DFT results

When MnB [Cmcm] (+0.8% biaxial strain in the (010) plane) is calculated with PET-OMat-S (machine-learned potential), the energy relative to the unstrained cell is 1.938 meV/atom and the mean in-plane stress, positive in tension is 4.390 GPa.